Calculated properties

Crystal & System & Theory & Wiberg bond order from Al to the ligand's sulfuryl O & Lowest Wiberg index between aluminum and an aqua ligand & Largest Al–water Wiberg bond order \\
\hline
aqueous [Al(CH3O3S)(H2O)5]²⁺ & octahedral, singlet, ligand bound by 1 sulfuryl O; ligand, in any protonation state: methanesulfonate & ωB97M-V/SMD//B3LYP-D4 with no outer waters & 0.45 & 0.36 & 0.38 \\